Simulation summary

NaLuS2 (space group R-3m), Bi_S defect, substitution level 1/14 / WC (remark: doubtful: it includes the strain energy of another functional's geometry) / substitution energy E_sub: 4.74 eV
ordered Si0.25Ge0.75 (space group P-4m2), P_Si defect, substitution level 1/8 / r²SCAN+rVV10 (remark: doubtful: it includes the strain energy of another functional's geometry) / substitution energy E_sub: 0.74 eV
CdMgSSe (space group Pmm2), As_S defect, substitution level 1/8 / DFT-PBEsol / substitution energy E_sub: 2.79 eV
ordered Al0.25In0.75P (space group P-43m), Si_Al defect, substitution level 1/4 / AM05 (remark: doubtful: it includes the strain energy of another functional's geometry) / substitution energy E_sub: 1.78 eV
RuCuAl12 (space group Amm2), Zn substituting for Al (next to 9 Al and 2 Ru), 1 in 48 / DFT-PBEsol / substitution energy E_sub: 0.16 eV
Al4BAs4Sb (space group P1), Be_Al defect (site 1 of 4), substitution level 1/12 / DFT-PBEsol / substitution energy E_sub: 0.35 eV
cubic SrF2 (space group Fm-3m), Na substituting for Sr, 1 in 8 / vdW-DF-C09 (remark: doubtful: it includes the strain energy of another functional's geometry) / substitution energy E_sub: 7.36 eV
Ge3Si13 (space group Cm), In substituting for Si (site 6 of 13), 1 in 26 / MACE-MPA-0 (machine-learned potential) / substitution energy E_sub: 1.12 eV
VNb2CN2 (space group P-6m2), Bi_V defect, substitution level 1/4 / MACE-MPA-0 (machine-learned potential) / substitution energy E_sub: 5.52 eV
La5Sb3 (space group P6_3/mcm), As_Sb defect, substitution level 1/12 / DFT-r2SCAN / substitution energy E_sub: -0.16 eV
pyrite-type NiS2 (space group Pa-3), Sn_Ni defect, substitution level 1/8 / MACE-MPA-0 (machine-learned potential) / substitution energy E_sub: 1.31 eV
Ba2MgInGe2 (space group Pmm2), Cd_Mg defect, substitution level 1/4 / DFT-r2SCAN / substitution energy E_sub: -0.09 eV
InF3 (space group R-3c), Zn_In defect, substitution level 1/8 / DFT-r2SCAN / substitution energy E_sub: 4.23 eV
CaMg3O8 (space group R-3), Sr_Mg defect, substitution level 1/12 / DFT-r2SCAN (remark: doubtful: it includes the strain energy of another functional's geometry) / substitution energy E_sub: 0.33 eV
ordered Si0.5Ge0.5 (space group Cm), Ga_Si defect (site 2 of 6), substitution level 1/18 / PET-OMat-S (machine-learned potential) / substitution energy E_sub: 0.30 eV
CdAs2 (space group I4_122), In_Cd defect, substitution level 1/8 / MACE-MPA-0 (machine-learned potential) / substitution energy E_sub: 0.13 eV
CrNiAs (space group P-62m), P_As defect (next to 3 Cr and 6 Ni), substitution level 1/9 / MACE-MPA-0 (machine-learned potential) / substitution energy E_sub: -0.86 eV
TiGeSi (space group F222), Ga_Ge defect, substitution level 1/12 / MACE-MPA-0 (machine-learned potential) / substitution energy E_sub: 0.15 eV
In2Ga2AlAs5 (space group Cm), Hg_In defect (site 1 of 2), substitution level 1/6 / RPBE (remark: doubtful: it includes the strain energy of another functional's geometry) / substitution energy E_sub: 0.94 eV
YScF6 (space group Fm-3m), Ti_Y defect, substitution level 1/4 / MACE-MPA-0 (machine-learned potential) / substitution energy E_sub: 3.31 eV
Al5P4As (space group R3m), C substituting for P (site 1 of 4), 1 in 12 / DFT-PBE (remark: doubtful) / substitution energy E_sub: 2.43 eV
FeSb (space group Cmcm), P_Sb defect, substitution level 1/16 / DFT-PBEsol / substitution energy E_sub: -0.41 eV
ordered Sb2S1.5Te1.5, Pb_Sb defect (site 2 of 2) in a sheet, substitution level 1/8 / optB88-vdW (remark: doubtful) / substitution energy E_sub: -0.21 eV
Sc2O2Se (space group I4/mmm), Cl_Se defect, substitution level 1/5 / PET-OMAD-S (machine-learned potential) / substitution energy E_sub: -0.41 eV
Pb7S5Te2 (space group P-1), Li_Pb defect (next to 5 S and 1 Te), substitution level 1/14 / DFT-r2SCAN / substitution energy E_sub: -0.46 eV
TaFe2 (space group Fd-3m), Nb_Ta defect, substitution level 1/8 / DFT-PBE (remark: doubtful: it includes the strain energy of another functional's geometry) / substitution energy E_sub: 0.21 eV
Sn2PtS6 (space group P-3m1), Cl substituting for S (site 1 of 3), 1 in 24 / SevenNet-l3i5+D3(BJ) (machine-learned potential) / substitution energy E_sub: 0.16 eV
Ge2SbAuTe5 (space group P3m1), Cd_Sb defect, substitution level 1/4 / SevenNet-l3i5 (machine-learned potential) (remark: doubtful: it includes the strain energy of another functional's geometry) / substitution energy E_sub: -0.40 eV
TaPtS3Se (space group P3m1), N_S defect (site 2 of 3), substitution level 1/12 / PW91 (remark: doubtful: it includes the strain energy of another functional's geometry) / substitution energy E_sub: 2.99 eV
B1 HfN, O_N defect, substitution level 1/27 / DFT-PBE (remark: doubtful) / substitution energy E_sub: -0.92 eV
ordered Mg0.5Zn0.5O (space group R-3m), N_O defect, substitution level 1/14 / PBE+D3 (remark: doubtful: it includes the strain energy of another functional's geometry) / substitution energy E_sub: 4.92 eV
Ga2Al2P3Sb (space group R3m), As_Sb defect, substitution level 1/4 / DFT (LDA) / substitution energy E_sub: -1.05 eV